Simulation summary

formula	space group	case	method	remark	result
Au3Ag2In4	P3m1, no. 156	neutral Ag-on-Au antisite defect (next to 1 Ag and 7 In), 36-atom simulation cell, with respect to the elemental phases	rMS-RPBEl	doubtful: it includes the strain energy of another functional's geometry	energy of formation 0.73 eV
Pb4Se3Te	Imm2	In substituting for Pb (site 2 of 3), 1 in 16	MS1	-	theoretical energy of the lowest unoccupied state relative to the highest occupied state 0.000 eV
Ni4Cu3Al	I4/mmm, no. 139	(100) face, 3.6 Å thick film	DFT-r2SCAN	-	near-Fermi-level density of states (DOS, window half-width ≈ 0.2 eV) 0.942 states/eV per atom
NaSrCuF6	P312, no. 149	neutral native Sr interstitial, 27-atom simulation cell, with respect to the elemental phases	DFT-r2SCAN	doubtful	energy of formation -8.05 eV
CrB-type strontium monogermanide	-	(001) face, 6.2 Å thick film	r2SCAN+SOC	-	near-Fermi-level density of states (DOS, window half-width ≈ 0.2 eV) 1.083 states/eV per atom
La9In3O2	P-3m1, no. 164	-	DFT-PBEsol	-	near-Fermi-level density of states (DOS, window half-width ≈ 0.4 eV) 0.997 states/eV per atom
α-trisilicon tetranitride	-	Te-on-Si substitution (site 2 of 2), 1 in every 12 substituted	TM	doubtful: it includes the strain energy of another functional's geometry	ΔE_sub 7.80 eV
Li8TaO6	R-3, no. 148	-	revTPSS	-	near-Fermi-level density of states (DOS, window half-width ≈ 0.4 eV) 0.342 states/eV per atom